[DFT (r2SCAN)] ScV2Ga4 (space group No. 139): maximum magnetic moment on an individual atom = 1.57 μB, Js = 0.00 T, absolute value of the spin polarization at EF = 0.0 %, energetic preference for ferromagnetism over the lowest-lying alternative ordering = -115 meV per magnetic atom
[r2SCAN+rVV10] manganese(III) bromide (space group No. 2): maximum magnetic moment on an individual atom = 3.73 μB, Js = 0.00 T, energetic preference for ferromagnetism over the lowest-lying alternative ordering = -25 meV per magnetic atom
[DFT (r2SCAN)] LiMnSe2 (space group No. 141): maximum magnetic moment on an individual atom = 3.95 μB, Js = 0.61 T, absolute value of the spin polarization at EF = 100 %, energetic preference for ferromagnetism over the lowest-lying alternative ordering = 24 meV per magnetic atom
[DFT (r2SCAN)] SrGa (space group No. 221): maximum magnetic moment on an individual atom = 0.36 μB, Js = 0.00 T, absolute value of the spin polarization at EF = 0.0 %, energetic preference for ferromagnetism over the lowest-lying alternative ordering = -10 meV per magnetic atom
[r2SCAN+rVV10] CaN (space group C2/m): maximum magnetic moment on an individual atom = 0.25 μB, Js = 0.00 T, energetic preference for ferromagnetism over the lowest-lying alternative ordering = -74 meV per magnetic atom
[r2SCAN+rVV10] yttrium monoiodide (space group No. 166) (remark: the magnetic order is undecided): maximum magnetic moment on an individual atom = 0.32 μB, Js = 0.14 T, absolute value of the spin polarization at EF = 74 %, energetic preference for ferromagnetism over the lowest-lying alternative ordering = 2 meV per magnetic atom
[hybrid DFT (HSE06)] lithium chromate(V) (space group No. 31): maximum magnetic moment on an individual atom = 0.77 μB, Js = 0.14 T, energetic preference for ferromagnetism over the lowest-lying alternative ordering = 3 meV per magnetic atom
[r2SCAN+rVV10] HgNiBr4 (space group R-3m) (remark: the magnetic order is undecided): maximum magnetic moment on an individual atom = 1.55 μB, Js = 0.15 T, energetic preference for ferromagnetism over the lowest-lying alternative ordering = 0.0 meV per magnetic atom